DFT results

Crystal, System, Theory, Result
free pair of neutral palladium and platinum atoms, energetically lowest electronic state obtained, scalar-relativistic r2SCAN, highest occupied molecular orbital (HOMO) energy at r = 0.9 Å -5.16 eV; highest occupied molecular orbital (HOMO) energy at r = 1 Å -5.23 eV; highest occupied molecular orbital (HOMO) energy at r = 1.1 Å -5.29 eV; highest occupied molecular orbital (HOMO) energy at r = 1.2 Å -4.75 eV; highest occupied molecular orbital (HOMO) energy at r = 1.3 Å -4.17 eV; highest occupied molecular orbital (HOMO) energy at r = 1.4 Å -3.60 eV
free pair of neutral nitrogen and lutetium atoms, energetically lowest electronic state obtained, scalar-relativistic r2SCAN, highest occupied molecular orbital (HOMO) energy at r = 1.1 Å -3.44 eV; highest occupied molecular orbital (HOMO) energy at r = 1.2 Å -3.52 eV; highest occupied molecular orbital (HOMO) energy at r = 1.3 Å -3.86 eV; highest occupied molecular orbital (HOMO) energy at r = 1.4 Å -4.00 eV; highest occupied molecular orbital (HOMO) energy at r = 1.5 Å -3.64 eV; highest occupied molecular orbital (HOMO) energy at r = 1.6 Å -3.99 eV
free pair of neutral oxygen and sodium atoms, energetically lowest electronic state obtained, scalar-relativistic r2SCAN, highest occupied molecular orbital (HOMO) energy at r = 0.7 Å -3.53 eV; highest occupied molecular orbital (HOMO) energy at r = 0.8 Å -3.44 eV; highest occupied molecular orbital (HOMO) energy at r = 0.9 Å -3.37 eV; highest occupied molecular orbital (HOMO) energy at r = 1 Å -3.30 eV; highest occupied molecular orbital (HOMO) energy at r = 1.1 Å -3.32 eV; highest occupied molecular orbital (HOMO) energy at r = 1.2 Å -3.68 eV
free pair of neutral boron and mercury atoms, energetically lowest electronic state obtained, scalar-relativistic r2SCAN, highest occupied molecular orbital (HOMO) energy at r = 1.1 Å -4.55 eV; highest occupied molecular orbital (HOMO) energy at r = 1.2 Å -4.62 eV; highest occupied molecular orbital (HOMO) energy at r = 1.3 Å -4.67 eV; highest occupied molecular orbital (HOMO) energy at r = 1.4 Å -4.69 eV; highest occupied molecular orbital (HOMO) energy at r = 1.5 Å -4.69 eV; highest occupied molecular orbital (HOMO) energy at r = 1.6 Å -4.67 eV
an isolated pair of neutral Al and Sc atoms, lowest electronic state found, scalar-relativistic r2SCAN, highest occupied molecular orbital (HOMO) energy at r = 1.6 Å -3.23 eV; highest occupied molecular orbital (HOMO) energy at r = 1.8 Å -3.66 eV; highest occupied molecular orbital (HOMO) energy at r = 2 Å -3.56 eV; highest occupied molecular orbital (HOMO) energy at r = 2.2 Å -3.53 eV; highest occupied molecular orbital (HOMO) energy at r = 2.4 Å -3.87 eV
free pair of neutral cadmium and bismuth atoms, energetically lowest electronic state obtained, scalar-relativistic r2SCAN, highest occupied molecular orbital (HOMO) energy at r = 0.9 Å -1.61 eV; highest occupied molecular orbital (HOMO) energy at r = 1 Å -2.83 eV; highest occupied molecular orbital (HOMO) energy at r = 1.1 Å -5.62 eV; highest occupied molecular orbital (HOMO) energy at r = 1.2 Å -6.19 eV; highest occupied molecular orbital (HOMO) energy at r = 1.3 Å -5.90 eV; highest occupied molecular orbital (HOMO) energy at r = 1.4 Å -5.54 eV
free pair of neutral silicon and niobium atoms, energetically lowest electronic state obtained, scalar-relativistic r2SCAN, highest occupied molecular orbital (HOMO) energy at r = 1.8 Å -4.38 eV; highest occupied molecular orbital (HOMO) energy at r = 2 Å -4.56 eV
an isolated pair of neutral Br and Os atoms, lowest electronic state found, scalar-relativistic r2SCAN, highest occupied molecular orbital (HOMO) energy at r = 0.35 Å -3.45 eV; highest occupied molecular orbital (HOMO) energy at r = 0.4 Å -3.99 eV; highest occupied molecular orbital (HOMO) energy at r = 0.45 Å -4.80 eV; highest occupied molecular orbital (HOMO) energy at r = 0.5 Å -4.64 eV; highest occupied molecular orbital (HOMO) energy at r = 0.6 Å -4.51 eV; highest occupied molecular orbital (HOMO) energy at r = 0.7 Å -4.59 eV
an isolated pair of neutral Li and Al atoms, lowest electronic state found, scalar-relativistic r2SCAN, highest occupied molecular orbital (HOMO) energy at r = 1.2 Å -4.76 eV; highest occupied molecular orbital (HOMO) energy at r = 1.3 Å -4.54 eV; highest occupied molecular orbital (HOMO) energy at r = 1.4 Å -4.34 eV; highest occupied molecular orbital (HOMO) energy at r = 1.5 Å -4.14 eV; highest occupied molecular orbital (HOMO) energy at r = 1.6 Å -3.98 eV; highest occupied molecular orbital (HOMO) energy at r = 1.8 Å -3.70 eV
free pair of neutral strontium and tungsten atoms, energetically lowest electronic state obtained, scalar-relativistic r2SCAN, highest occupied molecular orbital (HOMO) energy at r = 0.8 Å -5.59 eV; highest occupied molecular orbital (HOMO) energy at r = 0.9 Å -5.35 eV; highest occupied molecular orbital (HOMO) energy at r = 1 Å -5.15 eV; highest occupied molecular orbital (HOMO) energy at r = 1.1 Å -4.90 eV; highest occupied molecular orbital (HOMO) energy at r = 1.2 Å -4.53 eV; highest occupied molecular orbital (HOMO) energy at r = 1.3 Å -3.63 eV
free pair of neutral helium and rhodium atoms, energetically lowest electronic state obtained, scalar-relativistic r2SCAN, highest occupied molecular orbital (HOMO) energy at r = 0.3 Å -4.93 eV; highest occupied molecular orbital (HOMO) energy at r = 0.35 Å -5.02 eV; highest occupied molecular orbital (HOMO) energy at r = 0.4 Å -4.81 eV; highest occupied molecular orbital (HOMO) energy at r = 0.45 Å -4.61 eV; highest occupied molecular orbital (HOMO) energy at r = 0.5 Å -4.47 eV; highest occupied molecular orbital (HOMO) energy at r = 0.6 Å -4.29 eV
free pair of neutral zirconium and rhodium atoms, energetically lowest electronic state obtained, scalar-relativistic r2SCAN, highest occupied molecular orbital (HOMO) energy at r = 0.3 Å -4.17 eV; highest occupied molecular orbital (HOMO) energy at r = 0.35 Å -3.15 eV; highest occupied molecular orbital (HOMO) energy at r = 0.4 Å -3.01 eV; highest occupied molecular orbital (HOMO) energy at r = 0.45 Å -3.11 eV; highest occupied molecular orbital (HOMO) energy at r = 0.5 Å -3.79 eV; highest occupied molecular orbital (HOMO) energy at r = 0.6 Å -3.51 eV
free pair of neutral lithium and krypton atoms, energetically lowest electronic state obtained, scalar-relativistic r2SCAN, highest occupied molecular orbital (HOMO) energy at r = 2.4 Å -2.75 eV; highest occupied molecular orbital (HOMO) energy at r = 2.6 Å -2.83 eV; highest occupied molecular orbital (HOMO) energy at r = 2.8 Å -2.91 eV; highest occupied molecular orbital (HOMO) energy at r = 3 Å -2.99 eV; highest occupied molecular orbital (HOMO) energy at r = 3.25 Å -3.08 eV
free pair of neutral manganese and tin atoms, energetically lowest electronic state obtained, scalar-relativistic r2SCAN, highest occupied molecular orbital (HOMO) energy at r = 2.2 Å -4.88 eV; highest occupied molecular orbital (HOMO) energy at r = 2.4 Å -4.64 eV
an isolated pair of neutral O and Kr atoms, lowest electronic state found, scalar-relativistic r2SCAN, highest occupied molecular orbital (HOMO) energy at r = 1 Å -5.30 eV; highest occupied molecular orbital (HOMO) energy at r = 1.1 Å -5.58 eV; highest occupied molecular orbital (HOMO) energy at r = 1.2 Å -5.82 eV; highest occupied molecular orbital (HOMO) energy at r = 1.3 Å -6.02 eV; highest occupied molecular orbital (HOMO) energy at r = 1.4 Å -6.15 eV; highest occupied molecular orbital (HOMO) energy at r = 1.5 Å -6.24 eV
free pair of neutral zirconium and mercury atoms, energetically lowest electronic state obtained, scalar-relativistic r2SCAN, highest occupied molecular orbital (HOMO) energy at r = 0.35 Å -2.36 eV; highest occupied molecular orbital (HOMO) energy at r = 0.4 Å -2.60 eV; highest occupied molecular orbital (HOMO) energy at r = 0.45 Å -2.78 eV; highest occupied molecular orbital (HOMO) energy at r = 0.5 Å -3.01 eV; highest occupied molecular orbital (HOMO) energy at r = 0.6 Å -3.24 eV; highest occupied molecular orbital (HOMO) energy at r = 0.7 Å -3.21 eV